Computed values

Q: What does HSE06 on r2SCAN geometries give for an O atom (bonded to 2 In and 2 Zn; 2.95 Å from the defect) at an O vacancy holding one H (charge -1; as H on metal; the missing O was bonded to 3 In; nearest metals In at 2.0 Å, In at 2.2 Å, In at 2.3 Å, Ga at 3.2 Å and Zn at 3.6 Å) in amorphous InGaZnO₄ with a low mass density of 4.75 g cm⁻³ (remark: such values missed their lab check; a learned potential made the glass; it may ionize in a larger cell; metals trap two of the electrons, and in HSE06 such forms are almost never as stable as charge +1; the sign means little, as η is near 1)?
A: The C_Q (e²qQ/h) of ¹⁷O is -2.22 MHz.

Q: What does rev-vdW-DF2 give for AlH(CH₃) on Al/Sc-terminated Al₃Sc(111) with 16.4 preadsorbed Al atoms/nm² (slab cell with a surface area of 1.16 nm²) (remark: the surface itself rearranges; an adsorbed state may be short-lived)?
A: The adsorption-induced work function change is -0.05 eV and the highest-frequency harmonic mode of the adsorbate is 3012 cm^-1.

Task: estimate the ωB97M-V//r2SCAN+rVV10 result for the reaction O-H* + Ru(cymene)(chd) → O-Ru(chd)(cymene·H)* (Ru(cymene)(chd) = (1,3-cyclohexadiene)(p-cymene)ruthenium) on methylated a-SiO₂ representing SiOCH, with surface densities of 2.8 nm⁻² for Si-CH₃ and 1.4 nm⁻² for OH (in-plane cell area 1.45 nm²) (remark: not checked against measurements; one patch of a glass that a learned potential made; the slab may have a lower form).
Answer: ΔE_r for forming the adsorbed products from the non-interacting reactants -0.24 eV

Task: estimate the r2SCAN+rVV10 result for an MFM capacitor at V = 0 (film: Pca21 Hf₀.₅Zr₀.₅O₂ (001), both electrodes: TaC (111) with Ta termination) (8 cation planes thick, ordered alloy, rock-salt TaC strained to fit the film, abrupt single-domain model, polarization counted from cubic fluorite, at the interface that the polarization points away from) (remark: not checked against measurements).
Answer: distance between the film's outermost cation plane and the first electrode plane 2.93 Å, first-layer buckling of the electrode 0.13 Å, net Bader charge on the half of the electrode adjacent to the interface 5.17 e/nm², ⟨q_Bader⟩ of the film's outermost O atoms -1.35 e and largest outward offset of the film's O from its terminal cation layer 1.61 Å

Task: estimate the scalar-relativistic r2SCAN result for an isolated pair of neutral Ge and Nb atoms (lowest electronic state found, spin-unrestricted).
Answer: ⟨S²⟩ at 1.3 Å 3.76, ⟨S²⟩ at 1.4 Å 3.76, ⟨S²⟩ at 1.5 Å 3.77, ⟨S²⟩ at 1.6 Å 3.77, ⟨S²⟩ at 1.8 Å 3.78 and ⟨S²⟩ at 2 Å 3.83

Q: What does r2SCAN+rVV10 give for the reaction [C2H5O]* + Ru(dmbd)(CO)3 → [C2H5O]Ru(dmbd)(CO)2* + CO (Ru(dmbd)(CO)3 = tricarbonyl(2,3-dimethylbutadiene)ruthenium) at a full inhibitor layer of ethanol (bound by EtOH → C2H5O* + ½ H2; 5.7 per nm²), less one molecule per cell, on bare Ru(0001) (1.57 nm² cell) (remark: not checked against measurements; the top may be a constrained point on the way into the layer)?
A: The apparent activation energy relative to the separated reactants is 0.57 eV.

Q: What does DD-RSH-CAM give for an arsenic substitutional on germanium in Ge₄Se₃S in No. 2 (ordered alloy, Wyckoff position 2i with 1 S and 2 Se neighbors at an average distance of 2.53 Å)?
A: The minimum As–S interatomic distance in charge state +1 is 2.29 Å, the As dopant offset from the lattice site at q = +1 is 0.24 Å, the minimum As–Se interatomic distance in charge state -1 is 2.44 Å and the As dopant offset from the lattice site at q = -1 is 0.93 Å.

Task: estimate the r2SCAN+rVV10 result for one Mg atom on a perfect hexagonal SiO₂ bilayer sheet without a substrate (at the site where it adsorbs).
Answer: Bader charge of Mg 0.06 e, m_Hirshfeld(Mg) 0.00 μB, total spin magnetic moment 0 μB, closest Mg–O distance 4.03 Å and closest Mg–Si distance 4.72 Å

Task: estimate the RPBE//rev-vdW-DF2 result for BHOC(CF₃)(CHC(CF₃)(O))* → BOC(CF₃)(CHC(CF₃)(O))* + H* on Cu(111) (remark: the top lies below the separated reactants or products).
Answer: forward activation barrier from the adsorbed reactant -0.28 eV

Q: What does rev-vdW-DF2 give for the reaction Mo((CH3)3CN)2(N(CH3)2)* → Mo((CH3)3CN)2* + N(CH3)2* on Si-terminated tetragonal MoSi2(112) (remark: the barrier may be too low, as DFT didn't follow the whole path)?
A: The molybdenum-nitrogen distance in the activated complex (bond being broken) is 2.98 Å, the magnitude of the TS imaginary frequency with the slab atoms held fixed is 40 cm^-1, the q_Bader(ads) at the TS is -1.10 e and the zero-point energy correction to the forward activation energy is -0.06 eV.

Q: What does HISS give for a peroxy linkage formed by self-trapped holes (charge state +2) in an amorphous oxide of In and Zn in the atomic ratio 5:1 (on atoms within a few Å of an O site at the top of the valence band, originally bonded to Zn at 1.97 Å, Zn at 1.98 Å, In at 2.18 Å, Zn at 2.19 Å, In at 2.61 Å, Fermi level at the conduction band minimum, against the perfect film) (remark: a learned potential made the glass; not checked against measurements, and a related check on crystals missed; one site in one model)?
A: The E_f (q = +2) is 2.60 eV.

Q: What does r2SCAN+rVV10 give for HNMe2 adsorbed on bare monoclinic HfO2(001) (molecular adsorption, coverage 0.95 nm⁻²) (remark: the surface is metastable, as it has a lower form)?
A: The adsorbate binding energy E_b (more negative = stronger binding) is -1.74 eV.

Task: estimate the harmonic transition-state theory on RPBE//rev-vdW-DF2 result for the bond scission of adsorbed CCHCHCCHO that gives CCHCHCCO* and H* on rhodium (211).
Answer: log10 of the forward rate constant in s⁻¹ at 200 °C 4.0, log10 of the forward rate constant in s⁻¹ at 300 °C 5.6, log10 of the forward rate constant in s⁻¹ at 400 °C 6.8 and log10 of the site-normalized backward rate constant in s⁻¹ at unit coverages, 300 °C 2.3

Q: What does HSE06 on r2SCAN geometries give for a Ga atom (bonded to 4 O; 3.02 Å from the defect) at interstitial H (charge -1; as a hydroxyl; nearest metals Ga at 2.4 Å, Zn at 2.4 Å, Ga at 2.7 Å, Ga at 2.9 Å and Ga at 2.9 Å) in Ga-Zn-O in the amorphous phase (Ga:Zn at. ratio 2:1) (remark: such values missed their lab check; a learned potential made the glass; metals trap two of the electrons, and in HSE06 such forms are almost never as stable as charge +1; includes a lasting rearrangement of the glass)?
A: The nuclear quadrupole coupling constant C_Q of ⁷¹Ga is 11.0 MHz.

Task: estimate the ωB97M-V without VV10//ωB97X-D3(BJ) result for gaseous Ir(OH) (name: hydroxoiridium) (remark: not checked against measurements).
Answer: orientationally averaged static electronic polarizability 7.30 Å3

Q: What does r2SCAN+rVV10 give for tricarbonyl(trimethylenemethane)ruthenium adsorbed on a full inhibitor layer of acetylacetone (enol) (bound by Hacac → C5H7O2* + ½ H2; 2.7 per nm²), less one molecule per cell, on pristine Co(0001) (in-plane cell area 1.47 nm²) (remark: not checked against measurements; the inhibitors move aside, over an unknown barrier)?
A: The molecular adsorption energy (negative if bound) is -2.04 eV.